With DD-PBE0 on HSE06 geometries, we obtain for a Fe dopant on a Si site (Fe$_{Si}$) in zinc-blende Si$_{0.5}$Ge$_{0.5}$ (space group F$\bar{4}$3m) (an ordered alloy, charge -1, spin 5/2, about Td symmetry, nucleus: Ge with 3 Si at 2.39 Å and 1 Fe at 2.43 Å, 2.43 Å from the atom with the most spin, mean of 4 alike) (remark: the ground state is unsure; the isotropic part lacks core polarization) an isotropic hyperfine coupling A$_{iso}$ of the ⁷³Ge nucleus of -5.19 MHz and a b(⁷³Ge) (hyperfine tensor with A∥ = a + 2b) of -1.00 MHz. With r2SCAN on HSE06 geometries, we obtain for the Sb–vacancy pair (v$_{Ge}$–Sb$_{Ge}$) in diamond-cubic Ge (at the measured lattice, charge -1, spin 1, about C3v symmetry, nucleus: Ge with 4 Ge at 2.45 to 2.50 Å, 2.5 Å from the atom with the most spin, mean of 6 alike) (remark: the ground state is unsure; probably depends on the cell's size; the isotropic part lacks core polarization) an isotropic hyperfine coupling A$_{iso}$ of the ⁷³Ge nucleus of -6.76 MHz and a b(⁷³Ge) (hyperfine tensor with A∥ = a + 2b) of -1.41 MHz. Calculations on a Mg dopant on a Ge site (Mg$_{Ge}$) in α-quartz GeO$_2$ (space group P3$_1$21) (charge +2, spin 2, about C1 symmetry, nucleus: Ge with 4 O at 1.74 to 1.80 Å, 1.8 Å from the atom with the most spin) with PBEsol on HSE06 geometries (remark: a lower, rearranged state exists; the ground state is unsure; another electronic state than HSE06's; the isotropic part lacks core polarization) yield an isotropic hyperfine coupling A$_{iso}$ of the ⁷³Ge nucleus of 7.15 MHz and a b(⁷³Ge) (hyperfine tensor with A∥ = a + 2b) of -0.04 MHz.